Within transition-state theory on r2SCAN+rVV10, bis(ethylcyclopentadienyl)ruthenium adsorbed on a full inhibitor layer of 1-hexyne (bound by BuCCH → C6H9* + ½ H2; 6.3 per nm²), less one molecule per cell, on bare ruthenium(0001) (1.57 nm² surface unit cell) (remark: not checked against measurements; with estimated vibrations) is found to have a log10 of the molecular desorption rate constant in s⁻¹ at 150 °C of 12.0.
Within HSE06 on r2SCAN geometries, a Zn atom (neighbours O at 1.95, 1.99, 2.00 and 2.05 Å; H at 1.69 Å; nearest metal Zn at 2.96 Å; 1.69 Å from the defect) at interstitial H (charge 0; as H on metal; nearest metals Zn at 1.7 Å, In at 2.0 Å, Zn at 3.1 Å, In at 3.2 Å and Ga at 3.3 Å) in amorphous InGaZnO_x (In/Ga/Zn molar ratio 2/1/2) (remark: a learned potential made the glass; the structure isn't a minimum in HSE06; the isotropic part lacks core polarization; this form is never the stable one in HSE06) is found to have an isotropic HFCC of ⁶⁷Zn of -60.6 MHz, a ⁶⁷Zn hyperfine coupling Axx (smallest-magnitude principal value) of -40.8 MHz, a principal ⁶⁷Zn HFCC (middle in magnitude) of -61.0 MHz and a largest-magnitude principal value of the ⁶⁷Zn hyperfine tensor of -80.0 MHz.
Within r²SCAN, a Zn atom (bonded to 4 O at 1.92 to 2.12 Å) in InGaZnO4 in the amorphous phase (pristine, quenched model 4) (remark: such values missed their lab check; a learned potential made the glass) is found to have a zinc-67 quadrupolar coupling C_Q of 27.3 MHz and an EFG asymmetry parameter η of 0.43.
Within r2SCAN+rVV10, the (21-30)-plane 180° domain wall of wz-Al0.333Ga0.667N (an IDB* broken by a kink at every 2.5 cells, which steps forward by shifting these kinks along, for one random draw of 216 sites with no configurational averaging) (remark: not checked against measurements) is found to have a γDW of 370 mJ/m².
Within r2SCAN+rVV10, the etch step *RhF + *F → RhF2(g) (the Rh is an adatom, and takes F from the terrace) on (111) surface of rhodium carrying 4.0 F per nm² on the terrace (surface unit cell of 0.99 nm²) (remark: not checked against measurements; r2SCAN+rVV10's magnetism here may be an artefact; the open-shell product is less sure; the saddle may be that of another motion) is found to have an overall activation energy with desorption included, taken as the largest climb from any state to a later one of 3.40 eV.
Within r2SCAN-D4//PBE0-D3(BJ), the gas-phase reaction SeHMe → Se + CH4 (remark: not checked against measurements) is found to have an enthalpy change of the reaction at 298 K of 145.7 kJ/mol.
Within transition-state theory on optB88-vdW//r2SCAN+rVV10, the reaction Ru(tmm)(CO)3 → Ru(tmm)(CO)2* + CO (Ru(tmm)(CO)3 = tricarbonyl(trimethylenemethane)ruthenium) on methylated a-SiO2 (SiOCH model) with 2.8 Si-CH3 and 1.4 OH per nm² (lateral cell area 1.45 nm², under 10 Pa of gas) (remark: r2SCAN+rVV10 missed its lab check on sticking probabilities; one patch of a glass that a learned potential made; the slab may have a lower form; with estimated vibrations) is found to have a base-10 logarithm of the unimolecular rate constant from the adsorbed state in s⁻¹ at 250 °C of -3.4.
Within r2SCAN with HSE06 band edges, Re incorporated on the Si sublattice in β-Si3N4 (growth conditions chosen to minimise the dopant's formation energy, chemical potentials of 0 eV (Re) and -1.6 eV (Si) referenced to the elements) (remark: not checked against measurements) is found to have a defect formation energy at the valence band maximum (q = +2) of 1.37 eV, a defect formation energy at the valence band maximum (q = +1) of 2.31 eV, a defect formation energy at the valence band maximum (q = 0) of 4.65 eV, a defect formation energy at the valence band maximum (q = -1) of 8.23 eV, a defect formation energy at the valence band maximum (q = -2) of 13.24 eV and an E_form (EF at midgap) of 4.65 eV.
Within PBE0-D3(BJ), the gas-phase reaction TiCl3(O2CH) → TiHCl3 + CO2 (remark: not checked against measurements) is found to have an enthalpy change of the reaction at 298 K of 130.8 kJ/mol and a reaction entropy at 298 K and 1 bar of 146 J/(mol K).
Tricarbonyl(trimethylenemethane)ruthenium adsorbed on a full inhibitor layer of aniline (bound by aniline → C6H6N* + H*; 2.7 per nm²), less one molecule per cell, on bare NiSi(010), in the setting Pnma, whose b is the shortest axis (1.13 nm² cell) was studied in rev-vdW-DF2//r2SCAN+rVV10 (remark: not checked against measurements; the slab has a lower form), where its adsorption energy of the intact molecule, negative when bound equals -0.78 eV.
Within PBE0-D3(BJ)//ωB97X-D3(BJ), the gas-phase reaction Al(CH3CH(CH3)O)(CH3)2 + SiH3OSiOSiH3 → Al(Si(CH3)(OSiH3)2)(CH3CH(CH3)O)(CH3) (second reactant: a molecular model of a twofold Si, which is a silylene; surface modeled: silica) (remark: not checked against measurements) is found to have an enthalpy of the singlet transition state relative to the separated reactants at 298 K of -46.6 kJ/mol.
P42/nmc-phase Hf0.5Zr0.5O2 whose cation sites are 18.8% Al and whose O sites are 4.69% vacant, the vacancies compensating the dopant (cell and ions relaxed to zero stress, single Hf13Zr13Al6O61 SQS cell) was studied in r²SCAN (remark: not checked against measurements; the tetragonal cell is distorted, and is tetragonal only on average), where its minimum pseudocubic lattice parameter equals 5.015 Å, its intermediate-length cell edge in the pseudocubic setting equals 5.040 Å and its longest pseudocubic axis equals 5.162 Å.
Within transition-state theory on rev-vdW-DF2//r2SCAN+rVV10, the etch step CCl4(g) → CCl (on 1 Ir) + Cl (on 1 Ir) + 2 Cl (each on 3 Ir) (CCl4 breaking its C-Cl bond) on bare Ir(111) (1.02 nm² cell) (remark: not checked against measurements; a structure isn't fully relaxed) is found to have a log10 of the gas-surface reaction rate per open site in s⁻¹ at 1 Torr and 600 °C, gas phase as the initial state of 4.0, a log10 of the rate constant (s⁻¹) from the adsorbed state at 25 °C of 10.3, a log10 of the rate constant (s⁻¹) from the adsorbed state at 250 °C of 11.5 and a log10 of the rate constant (s⁻¹) from the adsorbed state at 600 °C of 12.1.
Tricarbonyl(cycloheptatriene)molybdenum adsorbed on a full inhibitor layer of butylphosphonic acid (bound by BuPO3H2 → PC4H10O3* + ½ H2; 5.9 per nm²), less one molecule per cell, on bare Mo(110) (1.54 nm² cell) was studied in transition-state theory on optB88-vdW//r2SCAN+rVV10 (remark: not checked against measurements; the reference layer relaxed to a lower form; with estimated vibrations), where its log10 of the molecular desorption rate constant in s⁻¹ at 150 °C equals 10.3, its log10 of the molecular desorption rate constant in s⁻¹ at 250 °C equals 11.8 and its log10 of the molecular desorption rate constant in s⁻¹ at 350 °C equals 12.7.
Within optB88-vdW//rev-vdW-DF2, the reaction cyclo[CH2CH2CH2CHCHCH]* → chd* + H* on Si-terminated C49-TiSi2(021) (axes a < c < b) (chd: 1,3-cyclohexadiene) (remark: not checked against measurements; the surface itself rearranges) is found to have an energy change of the surface reaction, each species adsorbed on its own of 0.18 eV.
W–O bond cleavage in adsorbed WO, leaving W* and O*, on tetragonal WSi2(112) with Si termination was studied in r2SCAN+rVV10//rev-vdW-DF2 (remark: this method puts whole depositions too far uphill; the surface itself rearranges), where its energy change of the surface reaction, each species adsorbed on its own equals 0.82 eV.
Within r2SCAN with semicore states, a Zn atom (bonded to 4 O at 1.95 to 2.07 Å) in amorphous InGaZnO_x (In/Ga/Zn molar ratio 3/1/2) (pristine, quenched model 7) (remark: such values missed their lab check; a learned potential made the glass) is found to have a zinc-67 quadrupolar coupling C_Q of -15.1 MHz.
gaseous CHCCHCCF2 was studied in PBE0-D3(BJ), where its minimum C–H bond length equals 1.060 Å, its max. C-H bond length equals 1.09 Å, its nearest-neighbour C–C distance equals 1.200 Å, its longest C-C bond length equals 1.42 Å and its d_C-F equals 1.32 Å.
The reaction CH3* + H* → CH2* + H2(g) (elimination from an adsorbed fragment; the group's H leaves with the other site's H, and its C atom bonds to that site) at an atom of a step's edge and the lower terrace's nearest (Si-CH3 and C-H) on stepped 4H-SiC(000-1) surface with bilayer steps, H-terminated except at the reaction site (surface cell area 2.62 nm²) was studied in rev-vdW-DF2//r2SCAN+rVV10 (remark: not checked against measurements), where its ΔE to the non-interacting products (reaction energy) equals 2.32 eV, its ΔE_rxn (adsorbed products, before desorption) equals 2.27 eV and its ΔE_des of the gaseous product equals 0.05 eV.
Within ωB97M-V/SMD//B3LYP-D4, the aqueous cleavage of the Al-O bond of AlF2(H2O)-OAl(OH)2(H2O) (a cluster model of Al2O3) by HF with H3O⁺ (3 further explicit waters, etchant at 1 mol/L, its parts already together, a path on which the metal first binds the new group) (remark: this method missed its lab check; includes the metal's uptake of water; the metal may hold too few waters; forms with a further bridge, which can be much lower, were left out) is found to have a Gibbs free energy of association of the separated reactants into the reactant complex at 25 °C of -45.7 kJ/mol, a Gibbs energy of activation Δ‡G for TS1 measured from the isolated reactants (formation of the Al-F bond, 25 °C) of -8.2 kJ/mol, a free energy at 25 °C of the intermediate with the bond unbroken and a new non-aqua ligand on the metal centre, relative to the isolated reactants of -76.0 kJ/mol, a Gibbs energy of the Al–O cleavage transition state (TS2) at 25 °C measured from the reactants at infinite separation of -39.3 kJ/mol and a G_rel of the product complex (25 °C, reference: infinitely separated reactants) of -43.8 kJ/mol.
(Zn, Si)-codoped w-AlN with Zn on 8.33% and Si on 8.33% of cation sites (zero stress, single Al40Zn4Si4N48 SQS, monodomain state) was studied in GGA-PBEsol (remark: not checked against measurements), where its piezoelectric tensor element e33 equals 1.48 C m⁻², its piezoelectric tensor element e31 equals -0.61 C m⁻², its piezoelectric tensor element e15 equals -0.34 C m⁻² and its substrate-clamped piezoelectric coefficient (e31,f) equals -1.06 C m⁻².
the aqueous-phase displacement of H2O from the [Zn(H2O)6]²⁺ ion by Br⁻ to form [ZnBr(H2O)5]⁺ was studied in ωB97M-V/SMD//B3LYP-D4 with 12 explicit outer waters (remark: this method missed its lab check; the method's mean absolute error on like measurements is 1.8 log units), where its log10 K_assoc at T = 25 °C equals -0.2 and its standard free energy of reaction (ΔG°_r, 25 °C) equals 1.3 kJ/mol.
interstitial oxygen near the interface of SiO2 on Si3N4 (1.9 Å into the amorphous SiO2 from interface 1, bonded to 2 Si at charge +2, bonded to 2 Si at charge -2, Fermi level at the VBM of amorphous Si3N4, against O2 molecules) was studied in HSE (remark: one site in one model; includes a wider rearrangement of the stack; the defect moves or rebonds away from this site; not converged with the cell's size; not checked against measurements), where its formation energy (q = +2) equals -1.97 eV and its formation energy (q = +1) equals -1.72 eV.
La incorporated on the Hf sublattice adjacent to a H interstitial in monoclinic HfO2 (charge +1, spin 1/2, about C1 symmetry, nucleus: Hf with 7 O at 2.02 to 2.47 Å, 2.05 Å from the atom with the most spin) was studied in DD-PBE0 on HSE06 geometries, where its Voronoi spin population of the atom equals -0.013 electrons.
Within RPBE//rev-vdW-DF2, the elementary step CNH* → NH* + C* on the Ni termination of δ-Ni2Si(100) in the b < a < c cell setting is found to have an activation barrier relative to the adsorbed reactant of 2.01 eV.
Within HSE, Bi incorporated on the In sublattice in bixbyite In2O3 [Ia-3, no. 206] (at the In site with 6 O neighbors (average distance 2.19 Å), spin moment 0 μB in the +2 charge state and 1 μB in the +1 charge state, with the +2 charge state in a metastable structure) (remark: such values missed their lab check) is found to have an energy released on relaxing charge state +2 from the equilibrium geometry of charge state +1 to its own of 0.97 eV, a Huang–Rhys factor for lattice relaxation after the charge-state change +1 → +2, evaluated in charge state +2 of 17, an accepting-mode phonon energy ħΩ for charge state +2, along the +2/+1 configuration coordinate of 53 meV and an accepting-mode phonon energy ħΩ for charge state +1, along the +2/+1 configuration coordinate of 49 meV.
Within r2SCAN+rVV10, the band of the rock of CH3 bonded to Si (mixed with the antisymmetric Si-C stretch of CH3 bonded to Si; the 3rd highest in wavenumber of 3 such; 3 modes per cell) at the reacting site after the step Si-H* + SiMe3(NMe2) → Si-SiMe3* + HNMe2 on (111) face of silicon with one hydrogen atom chemisorbed on each outermost atom (1.2 nm² supercell) (remark: the product may have lower forms) is found to have an intensity-weighted band center in the harmonic approximation of 689 cm-1 and an ω_harm (D in place of H) of 538 cm-1.
Within LDA on r2SCAN+rVV10 geometries, a (001)-oriented ferroelectric KNbO3 film (P4mm) sandwiched between short-circuited TiC(001) electrodes (16 cation planes thick, ending in NbO2 below and KO above, rock-salt TiC strained to fit the film, abrupt single-domain model, at the top electrode) (remark: the same calculation in r2SCAN+rVV10 missed its lab check; the electrode is strained by up to 8.1%; sensitive to the k-mesh; carriers spilled into the film in r2SCAN+rVV10, so barriers and fields reflect a pinned band edge, not the interface; includes any change in the interface's bonding) is found to have a switching-induced shift of the electron injection barrier (P away from minus toward the electrode) of 0.58 eV.
Within RPBE//rev-vdW-DF2, the reaction HI* + O* → OH* + I* on Si-terminated NiSi2(111) (remark: the path may rise further; only an estimate, as no saddle converged) is found to have an E_act vs. separately adsorbed reactants of 0.18 eV.
Within rev-vdW-DF2, the reaction NbF5(g) + Si2Cl6(g) + 11/2 H2(g) → NbSi2(s) + 6 HCl(g) + 5 HF(g) (remark: this method missed its lab check, putting depositions too far uphill) is found to have a reaction energy (electronic) of 7.42 eV, a ΔrG at 200 °C, pi = 1 bar for every gas of 5.24 eV, a ΔrG at 300 °C, pi = 1 bar for every gas of 4.73 eV and a ΔrG at 400 °C, pi = 1 bar for every gas of 4.22 eV.
Within rev-vdW-DF2, the surface reaction Al(CH3)2ClI* + TiI3* ⟶ Ti(CH3)I3* + Al(CH3)ClI* on the Al-terminated Al3Ti(110) slab (remark: this method missed its lab check; only an estimate, as no saddle converged) is found to have an E_act vs. separately adsorbed reactants of 0.93 eV.
Within RPBE//rev-vdW-DF2, the loss of one Cl atom from adsorbed Al(CH3)2Cl to the Cu(111) surface, leaving Al(CH3)2* and Cl* is found to have an activation barrier relative to the adsorbed reactant of 0.27 eV and a transition-state level on the energy profile, with the gas-phase reactant as zero of 0.27 eV.